DFT results

r²SCAN predicts that Cs₂Rb₂IrO₄ [C2/m, no. 12] has a C44 of 12.6 GPa, a C55 of 12.9 GPa, a C66 of 13.0 GPa, a C15 of 4.5 GPa, a C25 of 2.6 GPa and a C35 of 13.5 GPa. r2SCAN+rVV10 predicts that α-magnesium antimonide has a C11 of 83.3 GPa, a C12 of 40.9 GPa, a C13 of 22.5 GPa, a C33 of 88.3 GPa, a C44 of 17.7 GPa and a C14 of -6.8 GPa. r²SCAN gives MgAg₆In [Amm2, no. 38] a C11 of 156 GPa, a C12 of 58.6 GPa, a C13 of 62.5 GPa, a C22 of 136 GPa, a C23 of 84.7 GPa and a C33 of 117 GPa. r²SCAN gives Ba5(BO3)3F [Pnma] a C11 of 82.9 GPa, a C12 of 28.7 GPa, a C13 of 45.9 GPa, a C22 of 92.0 GPa, a C23 of 36.3 GPa and a C33 of 126 GPa. r²SCAN gives TiTa₅C₄ [C2/m, no. 12] a C46 of -22.3 GPa. r²SCAN gives Ti₄BBi₂ [I4/m, no. 87] a C11 of 159 GPa, a C12 of 38.0 GPa, a C13 of 53.8 GPa, a C33 of 158 GPa, a C44 of 50.7 GPa and a C66 of 49.8 GPa. r2SCAN+rVV10 gives C₈H₅N₅ [P1̄, no. 2] a C11 of 18.1 GPa, a C12 of 11.8 GPa, a C13 of 9.3 GPa, a C22 of 24.1 GPa, a C23 of 7.7 GPa and a C33 of 21.5 GPa. r2SCAN+U predicts that Mn₃FeCr₂(PO₄)₆ [P1, no. 1] has a C11 of 236 GPa, a C12 of 115 GPa, a C13 of 114 GPa, a C22 of 235 GPa, a C23 of 117 GPa and a C33 of 232 GPa. r²SCAN gives scandium(III) selenide (Sc₂Se₃) [Fddd, no. 70] a C44 of 31.9 GPa, a C55 of 39.4 GPa and a C66 of 33.6 GPa. r2SCAN+rVV10 predicts that SrCaBi₄ [Pm, no. 6] has a C44 of 24.2 GPa, a C55 of 12.8 GPa, a C66 of 31.8 GPa, a C15 of -1.4 GPa, a C25 of -1.4 GPa and a C35 of -1.4 GPa. r²SCAN gives Sc₆Mg₂ON [Fm3̄m, no. 225] a C11 of 167 GPa, a C12 of 55.6 GPa and a C44 of 83.9 GPa. r²SCAN predicts that Sr₂CuHfS₅ [Cmc2₁, no. 36] has a C44 of 18.6 GPa, a C55 of 38.2 GPa and a C66 of 31.6 GPa. r²SCAN gives CaGaAs [Pnma, no. 62] a C11 of 76.8 GPa, a C12 of 23.5 GPa, a C13 of 39.3 GPa, a C22 of 97.6 GPa, a C23 of 40.4 GPa and a C33 of 83.5 GPa. r2SCAN+rVV10 predicts that TaNb2VTe8 [R3m] has a C11 of 103 GPa, a C12 of 28.6 GPa, a C13 of 14.3 GPa, a C33 of 35.6 GPa, a C44 of 14.7 GPa and a C14 of 3.4 GPa. r²SCAN gives iron disilicide (FeSi₂) [Cmce, no. 64] a C11 of 369 GPa, a C12 of 98.4 GPa, a C13 of 77.4 GPa, a C22 of 418 GPa, a C23 of 117 GPa and a C33 of 411 GPa. r2SCAN+rVV10 predicts that tantalum tetrachloride (TaCl₄) [C2/m, no. 12] has a C46 of 1.2 GPa. r2SCAN+rVV10 gives Mg₁₀PtBi₄ [I4/m, no. 87] a C11 of 73.8 GPa, a C12 of 25.5 GPa, a C13 of 28.7 GPa, a C33 of 69.9 GPa, a C44 of 28.3 GPa and a C66 of 27.3 GPa. r²SCAN gives Ag₃(PF₆)Cl₂ [C2/m, no. 12] a C11 of 47.3 GPa, a C12 of 25.9 GPa, a C13 of 11.7 GPa, a C22 of 27.7 GPa, a C23 of 18.7 GPa and a C33 of 28.4 GPa. r²SCAN predicts that NbAlB₃ [Cmcm, no. 63] has a C11 of 291 GPa, a C12 of 197 GPa, a C13 of 125 GPa, a C22 of 473 GPa, a C23 of 96.7 GPa and a C33 of 525 GPa. r2SCAN+U gives LiMn3(HSeO3)6(SeO3)2 [R-3] a C11 of 82.8 GPa, a C12 of 23.9 GPa, a C13 of 15.6 GPa, a C33 of 64.3 GPa, a C44 of 18.4 GPa and a C14 of -5.4 GPa. r²SCAN gives CoZn₆ [Fm3̄m, no. 225] a C11 of 129 GPa, a C12 of 91.3 GPa and a C44 of 69.1 GPa. r2SCAN+rVV10 predicts that Y₃Bi₂Se [P3̄m1, no. 164] has a C11 of 117 GPa, a C12 of 33.3 GPa, a C13 of 49.6 GPa, a C33 of 105 GPa, a C44 of 58.1 GPa and a C14 of 19.9 GPa. r²SCAN predicts that CuMg₁₄ZnO₁₆ [Pmmm, no. 47] has a C44 of 143 GPa, a C55 of 141 GPa and a C66 of 150 GPa. r2SCAN+rVV10 gives C₁₂H₁₄CoN₄O₆ [P1̄, no. 2] a C44 of 10.9 GPa, a C55 of 21.0 GPa, a C66 of 10.1 GPa, a C14 of 10.2 GPa, a C15 of -16.8 GPa and a C16 of -12.2 GPa.